Simulation summary

formula & case & theory & remark & result \\
\hline
a-In–Ga–Zn–O with cation ratio In:Ga:Zn = 3:1:1 & O atom (bonded to 2 In and 2 Zn at 2.08 to 2.13 Å), undefected host, quenched structure no. 4 & LAK on r2SCAN geometries & such values missed their lab check; a learned potential made the glass & ¹⁷O QCC (C_Q) 4.00 MHz \\
gas-phase ligand exchange between Rh(CH2CHCH2)3 and SiH(CH3)3 to form RhH(CH2CHCH2)2 and Si(CH2CHCH2)(CH3)3 & - & transition-state theory with Eckart tunneling on PW6B95-D3(BJ)//ωB97X-D3(BJ) & not checked against measurements & log10(k∞/cm³ molecule⁻¹ s⁻¹) at 100 °C -33.4; log10(k∞/cm³ molecule⁻¹ s⁻¹) at 200 °C -29.7; log10(k∞/cm³ molecule⁻¹ s⁻¹) at 300 °C -27.2; log10(k∞/cm³ molecule⁻¹ s⁻¹) at 400 °C -25.5 \\
F-covered HfN(100) surface with Hf/N termination (atomic F adlayer) & surface cell area 1.03 nm² & rev-vdW-DF2 & the program warned about an electronic state & eΦ at an adsorbate coverage of 1.0 per nm² 3.30 eV; mean Bader charge per adsorbate at 1.0 per nm² -0.74 e; eΦ at an adsorbate coverage of 3.9 per nm² 4.88 eV; mean Bader charge per adsorbate at 3.9 per nm² -0.71 e; eΦ at an adsorbate coverage of 5.8 per nm² 5.79 eV; mean Bader charge per adsorbate at 5.8 per nm² -0.68 e \\
H atom transfer from adsorbed CH2CHC to the Si-terminated TaSi2(10-12) surface, leaving CHCHC* & - & r2SCAN+rVV10//rev-vdW-DF2 & the same calculation in rev-vdW-DF2 missed its lab check; the surface itself rearranges & transition-state energy relative to the adsorbed reactant 0.67 eV \\